1. ordered Cd<sub>0.75</sub>Zn<sub>0.25</sub>S in P-43m, cubic, neutral vacancy on the Cd sublattice, 32-atom supercell: DFT (r2SCAN) (remark: doubtful: the moment doesn't fit the electron count, so bands are partly filled on this k-mesh) net spin moment of the cell 0.917 μB, largest spin moment on one atom 0.119 μB
2. Sr<sub>2</sub>Ca<sub>2</sub>Sb<sub>2</sub>O in Imm2, orthorhombic, neutral vacancy on the Sr sublattice (10-fold site), 35-atom supercell: DFT-PBEsol (remark: doubtful: the moment doesn't fit the electron count, so bands are partly filled on this k-mesh) net spin moment of the cell 0.744 μB, largest spin moment on one atom 0.074 μB
3. alpha-Si3N4 in P31c, O substituting for N (site 4 of 4), 1 in 16: DFT-PBEsol (remark: doubtful) net spin moment of the cell 0.249 μB, largest spin moment on one atom 0.009 μB
4. InGaAl2N4 in Pm, neutral vacant In site, supercell of 32 atoms: DFT-PBEsol net spin moment of the cell 3 μB, largest spin moment on one atom 0.435 μB
5. Si2GeSn in Pmm2, V substituting for Si (next to 2 Si and 2 Sn), under -2.4% of biaxial strain in the (001) plane ({001} on the underlying tetragonal axes), 1 in 16: DFT-PBEsol (remark: doubtful: the moment doesn't fit the electron count, so bands are partly filled on this k-mesh) net spin moment of the cell 2.192 μB, largest spin moment on one atom 1.867 μB
6. ZrO<sub>2</sub> (zirconia) in P4<sub>2</sub>/nmc, tetragonal, neutral vacancy on the Zr sublattice, 24-atom supercell: DFT-PBEsol net spin moment of the cell 4 μB, largest spin moment on one atom 0.405 μB
7. wurtzite indium nitride, C on the N site, x_C = 25%: r²SCAN+D4 (remark: doubtful) net spin moment of the cell 0.166 μB, largest spin moment on one atom 0.082 μB
8. YTaO<sub>4</sub> (yttrium tantalate) in P2<sub>1</sub>, monoclinic, N on the O site (next to 3 O, 2 Ta and 2 Y), sublattice concentration 1/16: mBJ net spin moment of the cell 1 μB, largest spin moment on one atom 0.563 μB